Computed values

Formula  Space group  Method  Result
Zr2AlGe3  Amm2, No. 38  DFT (r2SCAN)  elastic constant (C44) 88.2 GPa; elastic constant (C55) 78.9 GPa; elastic constant (C66) 122 GPa
C16H22N2  P-1  r²SCAN+rVV10  elastic constant (C45) 0.9 GPa; elastic constant (C46) 1.3 GPa; elastic constant (C56) -1.2 GPa